First-principles data

| formula | symmetry | system | theory | remark | result |
|---|---|---|---|---|---|
| BaAu2Sb2 | P2_1/m, monoclinic | at the r2SCAN equilibrium geometry, lattice constants ordered b < a < c | HSE06 + Boltzmann transport with a constant mean free path | the same calculation in r2SCAN missed its lab check; without dispersion, so weakly bound layers or chains may lie too far apart; so anisotropic that a polycrystal's value can lie far from the mean | Hall carrier concentration n_H at 295 K (from the magnitude of the mean R_H) 1.63 ×10²² cm⁻³; Hall mobility per nanometre of carrier mean free path (T = 295 K) 1.63 cm² V⁻¹ s⁻¹ |
| Si0.5Ge0.5(100), with OH on each dimer's Si and H on its Ge, on alternate sides of the row | - | reaction Ge-H* + aniline → Ge-NHPh* + H2, 1.22 nm² surface unit cell, gas-phase pressure of 10 Pa | transition-state theory on HSE06-D3(BJ)//r²SCAN+rVV10 | r2SCAN+rVV10 missed its lab check on sticking probabilities; one random arrangement of the alloy; with estimated vibrations | log k (base 10, k in s⁻¹) for the surface reaction from the adsorbed state at 250 °C -4.3 |
| OH-covered m-HfO2(001) with 7.6 nm⁻² bridge-bonded OH, after one-for-one Br-for-OH exchange of 5.7 OH nm⁻² | - | reaction OH(surface) + HBr(g) → Br(surface) + H2O(g), in-plane supercell area: 1.05 nm2 | HSE06//r²SCAN+rVV10 | not checked against measurements | integral reaction energy at this coverage, averaged from zero coverage 0.10 eV; interval-averaged reaction energy (coverage from 3.8/nm² to the current coverage) 0.30 eV |
| isolated neutral N–Ag diatomic system | - | lowest-energy electronic solution found, head-on encounter, energy as E_CM | scalar-relativistic Hartree-Fock | not checked against measurements | classical turning point at 1000 eV 0.4361 Å; classical turning point at 3000 eV 0.2814 Å |
| Cu | Fm-3m | solute In on the (111) surface, unreconstructed, with the A step (close-packed, with a square microfacet), on the vicinal (557) surface with terraces 12.4 Å wide, one In per 7.6 Å of step, with In in place of a top-layer Cu atom at the step's foot | PBEsol | converged only to about 0.04 eV | work-function shift Δφ with respect to the clean surface 0.05 eV |
| In-Ga-Zn oxide (amorphous, 1:3:2 metal atomic ratio) | - | O atom (bonded to 2 Ga and 2 Zn; 3.77 Å from the defect) at interstitial H (charge +1; as a hydroxyl; nearest metals Ga at 2.5 Å, Ga at 2.6 Å, In at 2.9 Å, In at 3.3 Å and Zn at 3.5 Å) | HSE06 on r²SCAN geometries | such values missed their lab check; a learned potential made the glass; the sign means little, as η is near 1 | ¹⁷O NMR quadrupolar coupling parameter C_Q 2.84 MHz |
| gaseous W(vinyl)F5 | - | name: pentafluoro(vinyl)tungsten | ωB97M-V without VV10//ωB97X-D3(BJ) | - | dipole moment 2.67 D |
| CH3CH* + O* → CH2CH* + OH* step on the (0001) surface of Ru | - | - | harmonic transition-state theory on rev-vdW-DF2 | this method missed its lab check on barriers | log10 k_fwd (s⁻¹ per site, unit coverages) at 200 °C -0.7; log10 k_fwd (s⁻¹ per site, unit coverages) at 300 °C 1.6; log10 k_fwd (s⁻¹ per site, unit coverages) at 400 °C 3.2; lg(k_rev/s⁻¹) at 300 °C, site-normalised, unit coverages 5.2 |
| Ir2Si | Pnma, orthorhombic | at the r2SCAN equilibrium geometry, lattice constants ordered b < a < c | HSE06 | - | areal ballistic conductance for transport normal to the (111) plane 0.421 ×10¹⁵ S/m² |
| the reaction SiClF* → SiF* + Cl* on Si-terminated tetragonal MoSi2(112) | - | - | harmonic transition-state theory on RPBE//rev-vdW-DF2 | - | lg(k_fwd/s⁻¹) at 200 °C 8.9; lg(k_fwd/s⁻¹) at 300 °C 9.5; lg(k_fwd/s⁻¹) at 400 °C 9.9 |
| Magnéli phase Ti5O9 | - | - | optB88-vdW//rev-vdW-DF2 | not checked against measurements; its phonons are doubtful; open d shells are described poorly without a U; a lower electronic state may exist | Δ_fG at T = 200 °C, harmonic, referenced to Ti(s) + O2(g) at p(O2) = 1 bar -2.974 eV atom⁻¹; Δ_fG at T = 300 °C, harmonic, referenced to Ti(s) + O2(g) at p(O2) = 1 bar -2.915 eV atom⁻¹; Δ_fG at T = 400 °C, harmonic, referenced to Ti(s) + O2(g) at p(O2) = 1 bar -2.856 eV atom⁻¹ |
| Si | - | substitutional Al impurity paired with a Co interstitial defect, charge 0, spin 1, about C3v symmetry, nucleus: Al with 4 Si at 2.38 to 2.47 Å and 1 Co at 2.42 Å, part of the defect, 2.42 Å from the atom with the most spin | DD-PBE0 on HSE06 geometries | the isotropic part lacks core polarization | ²⁷Al Fermi contact coupling A_iso 1.57 MHz; ²⁷Al anisotropic hyperfine constant b (A∥ = a + 2b) -2.33 MHz |
| AlMe3 adsorbed on 4H-SiC(000-1), with one H on each top C atom | - | coverage 1.02 per nm², intact | r²SCAN+rVV10 | not checked against measurements | E_ads (vs. ½ Al2Me6) 0.11 eV |
| greenockite (CdS) | - | W atom occupying a Cd lattice site | r²SCAN+rVV10 | the spin is unsure | unpaired-spin count for q = +3 1; unpaired-spin count for q = +2 2; on-site magnetic moment of W in the +3 charge state, integrated over the PAW sphere 0.75 μ_B; on-site magnetic moment of W in the +2 charge state, integrated over the PAW sphere 1.49 μ_B |
| amorphous SiO2 of ordinary density, built by bond switching | - | one H2 molecule | PBE0-D3(BJ) on r²SCAN+rVV10 geometries | not checked against measurements; the glass is a bond-switching model | E(host + gas) − E(host) − E(free gas) at the most stable site (median of 5 cells) -0.15 eV |
| the product complex of the gas-phase ligand exchange PtF6 + AlH(CH3)2 → PtHF5 + Al(CH3)2F | - | triplet | ωB97X-D3(BJ) | - | excess of spin-up over spin-down electrons on the first reactant's atoms 0.98 |
| gas-phase dissociative ionization e⁻ + ZnEt2 → ZnEt + C2H5⁺ + 2 e⁻ | - | - | r²SCAN-D4//ωB97X-D3(BJ) | not checked against measurements | 0 K thermochemical threshold energy 10.83 eV |
| gaseous IrF2 | - | name: iridium difluoride | PBE0-D3(BJ)//ωB97X-D3(BJ) | not checked against measurements | vertical ionization potential 10.53 eV; adiabatic ionization energy (AIE) 10.46 eV; adiabatic electron affinity 2.55 eV |
| molecular O2 at an interstitial site in a-InGaZnO4 generated with a cooling rate of 270 K/ps | - | - | r2SCAN | a learned potential made the glass; not checked against measurements, and a related check on crystals missed | standard deviation of the (0/-2) charge transition level across sites adjacent to voids 0.16 eV; standard deviation of the (0/-1) charge transition level across sites adjacent to voids 0.24 eV; standard deviation of the (-1/-2) charge transition level across sites adjacent to voids 0.23 eV |
| elementary step Al(CH3)2* + TaI5* → Al(CH3)2I* + TaI4* on Al-terminated Al3Ta(110) | - | - | rev-vdW-DF2 | this method missed its lab check; a lower minimum lies just before the saddle; further bonds break past the saddle; the top lies below the separated reactants or products | E_act vs. separately adsorbed reactants -0.11 eV |
| AlN | - | Mg atom occupying an Al lattice site paired with a N monovacancy, charge 0, atom: Mg with 3 N at 2.01 to 2.03 Å, part of the defect | r2SCAN | the vacancy's electrons may be shared out unevenly | ground-state Bader charge of Mg 1.58 e |
| H_i in a-In-Ga-O (In:Ga = 1:2) | - | 180-atom model no. 7, E_F = E_CBM, chemical potential from ½H2 | HISS | a learned potential made the glass; not checked against measurements | min. E_f over sites (charge state +1) -0.64 eV; formation energy at the energetically preferred site for net charge -1, taking only the hydride form for the -1 state 0.24 eV; ΔE_f of OH adjacent to two trapped electrons at its lowest-energy site (q = -1) -0.03 eV |
| AlCl3 adsorbed on Al/Rh-terminated RhAl(110) | - | - | rev-vdW-DF2 | - | change in zero-point vibrational energy (ZPVE) upon adsorption 0.01 eV; Bader charge on the adsorbate (net) -0.14 e; change in work function due to adsorption of one adsorbate per 1.01 nm² 0.69 eV; upper end of the adsorbate's harmonic vibrational spectrum 514 cm⁻¹ |
| loss of one I atom from adsorbed CH3I to the surface, forming CH3* and I*, on Al-terminated CuAl2(001) (θ phase) | - | - | harmonic transition-state theory on r²SCAN+rVV10//rev-vdW-DF2 | the same calculation in rev-vdW-DF2 missed its lab check on barriers | lg(k_fwd/s⁻¹) at 200 °C 5.4; lg(k_fwd/s⁻¹) at 300 °C 6.6; lg(k_fwd/s⁻¹) at 400 °C 7.4; lg(k_rev/s⁻¹) at 300 °C, site-normalised, unit coverages -9.6; log10 of the reactive uptake coefficient per gas-surface collision at T = 300 °C -3.8 |
| In-Ga-Zn oxide (amorphous, 2:1:1 metal atomic ratio) | - | In atom (neighbours O at 2.17, 2.20, 2.21, 2.28 and 2.32 Å; H at 1.79 Å; nearest metal Zn at 2.93 Å; 1.79 Å from the defect) at interstitial H (charge -1; as H on metal; nearest metals In at 1.8 Å, Zn at 2.0 Å, In at 2.8 Å, In at 2.9 Å and Ga at 2.9 Å) | r2SCAN | not checked against measurements; a learned potential made the glass; usually not the lowest form at this charge; without the cell's charged background, about 0.2 eV higher per unit of positive charge; with the core hole its sign may differ | initial-state In 1s core-level shift (CLS) from the mean In binding energy in the defect-free film 0.11 eV; initial-state indium 1s core-electron binding energy minus that of the same atom without the defect -0.25 eV |
| dissociative ionization of gaseous TeCl(NCO) by electron impact to give TeCl + NCO⁺ + 2 e⁻ | - | - | PBE0-D3(BJ)//ωB97X-D3(BJ) | not checked against measurements | 0 K thermochemical threshold energy 14.21 eV |
| CHN4⁻ binding to [Cu(H2O)4]⁺ in water to give [Cu(CHN4)(H2O)2] with release of 2 H2O | - | ligand, in any protonation state: tetrazolate | PBE0-D3(BJ)/SMD//B3LYP-D4 with no outer waters | the same calculation in ωB97M-V/SMD missed its lab check; the method's mean absolute error on like measurements is 8.8 log units; a structure keeps a stray imaginary mode | decadic logarithm of the complexation constant at 25 °C 10.1 |
| a-Ta2O5 terminated by OH at an areal density of 4.7 nm⁻² | - | band of the bend of OH bonded to two Ta (the lower in wavenumber of 2 such; one mode per cell), slab model with a cell area of 1.3 nm² | rev-vdW-DF2 | not checked against measurements; one small patch, and a learned potential made the glass | IR intensity per cell from the dynamic dipole normal to the surface 28 km/mol |
| Ta | Im-3m, cubic | isolated [110] nanowire with a diameter of 1.09 nm, made, 24 atoms per unit cell, T = 300 K, transport along the wire axis | r2SCAN | not checked against measurements; magnetic here, unlike the bulk, perhaps spuriously; functionals differ widely on its moments | ballistic conductance 5.38 G₀; Sharvin conductance per unit cross section G_Sh/A 0.449 ×10¹⁵ S/m²; ballistic conductance per area normalized to the bulk value 0.264; σ/σ_bulk (same constant τ) 0.112; fraction of the ballistic conductance carried by the more conductive spin channel 50 % |
| the gas-phase dissociation MoFCl5 → MoFCl4 + Cl | - | - | r²SCAN-D4//ωB97X-D3(BJ) | not checked against measurements | BDE(0 K) 1.75 eV |
| GaAs | - | Na interstitial defect, +1 charge state, 1 × 10²⁰ defects per cm³, excluding phonon scattering by free carriers | HSE06 (partly with r²SCAN force constants) + T-matrix and Boltzmann transport | the same calculation in r2SCAN missed its lab check on dopants that give free carriers; the defect's scattering is probably a little low | suppression of the phonon thermal conductivity at 300 K 26 %; defect-induced thermal resistivity at 300 K 7.5 m K/kW |
| (Zn, Hf)-codoped w-Al0.75Sc0.25N with Zn on 2.08% and Hf on 2.08% of cation sites | - | zero stress, single Al34Sc12HfZnN48 SQS, monodomain state | LDA | not checked against measurements | e33 piezoelectric coefficient 2.48 C m⁻²; e31 piezoelectric coefficient -0.76 C m⁻²; e15 piezoelectric coefficient -0.31 C m⁻²; e31,f -2.26 C m⁻² |